Calculations on MoOCl4 on partially silylated alpha-cristobalite SiO2(101) with 2.4 OSiMe3 and 2.4 OH per nm² (coverage 0.61 per nm², intact) with RPA+rSE@PBEsol//r2SCAN+rVV10 (remark: not checked against measurements; one of several forms of this termination) yield an E_ad (negative values indicate attraction to the surface) of -0.61 eV. Calculations on an O atom (bonded to 1 In, 1 Ga and 2 Zn; 3.38 Å from the defect) at interstitial H (charge +1; as a hydroxyl; nearest metals Ga at 2.4 Å, In at 2.6 Å, In at 2.6 Å, Zn at 2.7 Å and Zn at 2.9 Å) in amorphous 1:3:6 indium-gallium-zinc oxide with r²SCAN (remark: such values missed their lab check; a learned potential made the glass; the sign means little, as η is near 1) yield a ¹⁷O C_Q of 3.54 MHz and an asymmetry parameter η of the electric field gradient tensor of 0.98. With DD-RSH-CAM, we obtain for C(Mg) in rock-salt magnesium oxide a zero-phonon line energy E_ZPL for capture of a hole by the defect with charge +1 of 4.67 eV, a Franck-Condon shift d_FC for capture of a hole by a center of charge +1 of 2.39 eV, a mean phonon energy of the q → q + 1 hole-capture transition with q = +1 of 100 meV, a lower bound on the Huang–Rhys factor S for hole capture in charge state +1 of 23.9, a classical hole capture barrier (q = +1) of 0.55 eV and an emission peak energy for radiative hole capture in charge state +1 of 2.29 eV. With transition-state theory on r2SCAN+rVV10 (no better than guessing on published processes), we obtain for the initial uptake of tricarbonyl(trimethylenemethane)ruthenium after the inhibitor 3-hexyne (100 Pa; a layer with a one-molecule gap in each cell wherever it stays) on non-crystalline MoO3 bearing 4.1 surface OH per nm² as a stand-in for the native oxide of Mo metal in comparison with non-crystalline SiO2 bearing 4.1 surface OH per nm² (precursor at 10 Pa) (remark: this method missed its lab check on sticking probabilities; first steps on ideal surfaces, not a film's selectivity; one patch of a glass that a learned potential made; the reference surface relaxed to a lower form; the slab has a lower form; this approach missed its lab check on selectivity; uptake on oxidised Mo is rough) a log₁₀ of the uptake selectivity ratio, oxidized Mo over SiO2, at 150 °C of 2.5. Calculations on EtNH2 adsorbed on bare Mo(110) (coverage 0.89 per nm², intact) with vdW-DF2 (remark: the same calculation in r2SCAN+rVV10 missed its lab check) yield an E_ad (negative values indicate attraction to the surface) of -1.04 eV. With ωB97M-V//ωB97X-D3(BJ), we obtain for dissociative electron capture by V(SH)4 in the gas phase giving V(SH)3 + SH⁻ (remark: not checked against measurements; unsure, as CCSD(T) disagrees) an E_th (thermochemical, 0 K) of 0.10 eV. Calculations on the gas-phase dissociation Ru(EtCp)Me⁺ → RuMe⁺ + EtCp with ωB97M-V//ωB97X-D3(BJ) (remark: not checked against measurements; a ground state's spin is unsure) yield an energy of dissociation at 0 K of 4.65 eV. Calculations on BaSnO3 in its perovskite form ((001) film at -3% biaxial strain, space group I4/mcm, pseudocubic axes a ≤ b, single domain at 0 K and fixed strain) with GGA-PBEsol (remark: not checked against measurements) yield an average static dielectric constant of 18.2, a static dielectric constant ε_s normal to the film plane of 23.5, a static k-value in the a direction of 15.6, a static permittivity ε_b of 15.6 and a total (ionic + electronic) dielectric constant in the c direction of 23.5. With optB88-vdW//rev-vdW-DF2, we obtain for the reaction acac* → CH3C(CH)O* + CH3CO* on Ir(111) (acac: acetylacetonate) (remark: the same calculation in rev-vdW-DF2 missed its lab check) an intrinsic activation energy of the surface step, from the adsorbed reactant of 0.37 eV. With r²SCAN, we obtain for C(Sn) in rutile tin dioxide [P42/mnm] (remark: this charge state isn't settled) a Bader charge on C for defect charge state q = +2 of 2.33 e. With r2SCAN+rVV10, we obtain for the HF/wz-ZnO(10-10) adsorption system (0.7 molecules nm⁻², initially bare surface) (1.34 nm² cell) (remark: from a provisional projection) an ICOHP_avg,before of retained O–Zn back bonds for surface O that ends up bonded to 1 added H of -2.56 eV and a back-bond strength as mean ICOHP after modification, intact O–Zn bonds of surface O bonded to 1 added H of -1.61 eV. Calculations on O diffusion along the (10-11)[1-210] symmetric tilt grain boundary in hcp Ru with r²SCAN (remark: this method missed its lab check) yield a total activation energy for diffusion along [1-210] of 0.95 eV, a total activation energy for diffusion along [10-1-2] of 1.88 eV, a change in diffusion activation energy from bulk to boundary (direction of lowest activation energy) of -0.19 eV and a Q_gb − Q_v + E_seg (minimum over directions, E_seg < 0 for segregation) of -1.03 eV.